Calculated properties

1. MnSnSe₃ (manganese tin selenide) (R3, #146), spin-polarized, FM: hybrid DFT (HSE06) net magnetic moment μ 0.76 Bohr magnetons per atom
2. CoPdNi intermetallic (P3m1, #156): DFT (r2SCAN) net magnetic moment μ 1.00 Bohr magnetons per atom
3. CoCuAl₂ intermetallic (R3m, #160): DFT (PBE) (remark: doubtful) net magnetic moment μ 0.24 Bohr magnetons per atom
4. CoPtPdNi intermetallic (Pmmm, #47): RPBE net magnetic moment μ 0.85 Bohr magnetons per atom